CdZnCl<sub>4</sub>, 2D slab by HSE06 => electron affinity 3.3 eV
tetradymite Bi<sub>2</sub>Te<sub>2</sub>S, 2D slab, number of layers: 2 by r2SCAN+rVV10 => electron affinity 4.6 eV
orthorhombic Sn<sub>2</sub>S<sub>3</sub>Se (space group Pmn2<sub>1</sub>), 2D slab, 1 layer thick by revPBE+D3 (remark: doubtful) => electron affinity 5.0 eV
Hf3ZrS5Se3 (space group Pm), sheet, 2 layers by r2SCAN+D3(BJ) => electron affinity 5.2 eV
(11-20) rhombohedral Hg<sub>2</sub>PBr surface (space group R3m), 4.3 Å thick film by LDA => electron affinity 3.3 eV
(001) monoclinic HfSe<sub>2</sub> surface (space group P2<sub>1</sub>/c), 9.9 Å thick film by RPBE => electron affinity 4.1 eV
(11-20) rhombohedral WSiC<sub>2</sub> surface (space group R3m), 6.2 Å thick film by PBE => electron affinity 4.6 eV
(110) orthorhombic SnGeSe<sub>2</sub> surface (space group Cmc2<sub>1</sub>), 4.2 Å thick film by HSE06@PBE => electron affinity 4.0 eV
(111) alpha-Ge surface, 13.3-Å-thick slab passivated with hydrogen by r²SCAN => electron affinity 4.1 eV
(11-20) trigonal SrCdZnAs<sub>2</sub> surface (space group P3m1), 8.6 Å thick film by PBE => electron affinity 3.3 eV
(001) monoclinic KAgSiO<sub>3</sub> surface (space group C2/c), 10.0 Å thick film by PBE => electron affinity 1.5 eV
(11-20) trigonal Cd<sub>2</sub>SeTe surface (space group P3m1), 6.7 Å thick film by PBEsol => electron affinity 3.9 eV